{"formula": "(110) L21 TiPd2In surface", "case": "9.0 Å film", "xc": "r2SCAN+rVV10+SOC", "vacuum work function [eV]": 4.3}
{"formula": "MgScPd4Ga2", "sg": "R-3m", "case": "(10-10) surface, 6.4 Å film", "xc": "PBEsol", "vacuum work function [eV]": 3.9}
{"formula": "FeNb2S6", "case": "sheet", "xc": "vdW-DF-C09", "vacuum work function [eV]": 5.8}
{"formula": "Sc4Co2Au", "case": "(0001) film, about 14 Å thick (on the ordered crystal's own axes), with Y for the outermost Sc", "xc": "HSE06", "vacuum work function [eV]": 2.3}
{"formula": "V3W3Cr2", "sg": "Immm", "case": "(010) surface, 4.3 Å film", "xc": "GAM", "vacuum work function [eV]": 4.5}
{"formula": "(10-11) D019 Ti3Al surface", "case": "16.8 Å film", "xc": "MS1", "vacuum work function [eV]": 3.9}
{"formula": "(100) AuSn surface", "sg": "#62", "case": "4.3 Å film", "xc": "r2SCAN+rVV10", "vacuum work function [eV]": 4.5}
{"formula": "(110) ZrTa4C5 surface", "sg": "#139", "case": "9.0 Å film", "xc": "HSE06", "vacuum work function [eV]": 3.3, "measured": "Ta0.8Zr0.2C (alloy): work function 4.01 eV (polycrystal, 1800 K, effective work function for A = 120 A/cm2/K2, vacuum hot-pressed, thermionic emission)"}
{"formula": "(10-10) Mg3La3Ir2Au surface", "sg": "#189", "case": "19.6 Å film", "xc": "r2SCAN", "vacuum work function [eV]": 2.4}
{"formula": "(010) CoCu4Al5 surface", "sg": "#12", "case": "4.0 Å film", "xc": "HISS", "remark": "doubtful", "vacuum work function [eV]": 4.6}
{"formula": "TaNiTe2", "sg": "#53", "case": "ultrathin sheet, 1 layer", "xc": "vdW-DF-C09", "vacuum work function [eV]": 4.3}
{"formula": "(100) SnZn2Sb2 surface", "sg": "#108", "case": "12.5 Å film", "xc": "BLYP", "vacuum work function [eV]": 4.5}
{"formula": "(001) HfCrP surface", "sg": "#62", "case": "11.2 Å film", "xc": "r2SCAN", "remark": "doubtful", "vacuum work function [eV]": 4.0}
{"formula": "MgSnP", "case": "film with its surfaces parallel to the (10-11) planes, about 8 Å thick (on the ordered crystal's own axes), with Si for the outermost Sn", "xc": "LDA", "vacuum work function [eV]": 4.8}
{"formula": "(110) Cr5Ir surface", "sg": "#123", "case": "6.0 Å film", "xc": "r2SCAN", "remark": "doubtful", "vacuum work function [eV]": 4.9}
{"formula": "(110) Ta5Mo3 surface", "sg": "#123", "case": "4.5 Å film", "xc": "PBEsol", "vacuum work function [eV]": 4.6}